First-principles data

r2SCAN+rVV10 gives the reaction Ga* + 3 F* + HCl(g) → GaF2Cl(g) + HF(g) at the added Ga atom (originally bonded to 6 F) on GaF3(01-12) with one added GaF3 unit (surface unit cell of 2.01 nm²) (remark: this method missed its lab check on which materials etch) an overall reaction energy per atom removed of 2.58 eV.
HSE06-D3(BJ)//r2SCAN+rVV10 predicts that the reaction Zr* + 4 F* + Si(CH3)3(OCH3)(g) → Zr vacancy + ZrF3(OCH3)(g) + SiF(CH3)3(g) at a top Zr atom (originally bonded to 6 F) on (-111) face of β-ZrF4 (surface unit cell of 1.80 nm²) (remark: r2SCAN+rVV10 missed its lab check on which materials etch) has an overall reaction energy per atom removed of 2.23 eV.
HSE06-D3(BJ)//r2SCAN+rVV10 gives the reaction Y* + 3 F* + 3 Hhfac(g) → Y vacancy + Y(hfac)3(g) + 3 HF(g) at a top Y atom (originally bonded to 3 O and 3 F) on fluorinated bixbyite Y2O3(111), with 3.1 F per nm² (1.94 nm² cell) (remark: r2SCAN+rVV10 missed its lab check on which materials etch) an overall reaction energy per atom removed of 6.67 eV.
RPBE//r2SCAN+rVV10 gives the etch reaction CuCl2(s) + pyridine(g) → CuCl2(py)(g) (py = pyridine) of CuCl2 (bulk) (space group C2/m) (remark: only r2SCAN+rVV10 has a lab check's verdict) an overall reaction energy per atom removed of -0.36 eV.